Calculated properties

rhombohedral Al1 Sb1 Te1 Zn1 (R3m, #160), wavelength: 248 / HSE06 with independent particles / α at 248 nm based on the HSE06 electronic structure: 141.95 per μm / ε_∞ (HSE06-IPA): 8.19
tetragonal Ga4 Ge1 Si1 Te2 (I-42m, #121), wavelength: 248 / HSE06 with independent particles / α at 248 nm based on the HSE06 electronic structure: 151.06 per μm / ε_∞ (HSE06-IPA): 11.04
trigonal Al2 Mn1 Sb2 Te1 (P3m1, #156), wavelength: 248 / HSE06 with independent particles / α at 248 nm based on the HSE06 electronic structure: 135.14 per μm / ε_∞ (HSE06-IPA): 8.26
orthorhombic Al4 As2 Mn1 P2 Se1 (Imm2, #44), wavelength: 248 / HSE06 with independent particles / α at 248 nm based on the HSE06 electronic structure: 106.53 per μm / ε_∞ (HSE06-IPA): 7.00
orthorhombic palladium dioxide (Pnnm, #58), wavelength: 248 / HSE06 with independent particles / α at 248 nm based on the HSE06 electronic structure: 121.45 per μm / ε_∞ (HSE06-IPA): 10.36
MgHfS3 (R-3), wavelength: 248 / HSE06 with independent particles / α at 248 nm based on the HSE06 electronic structure: 60.92 per μm / ε_∞ (HSE06-IPA): 6.40 / Abbe number ν_d calculated with HSE06 bands: 9.5
2H-LiNbS2, wavelength: 248 / HSE06 with independent particles / α at 248 nm based on the HSE06 electronic structure: 33.35 per μm / ε_∞ (HSE06-IPA): 10.58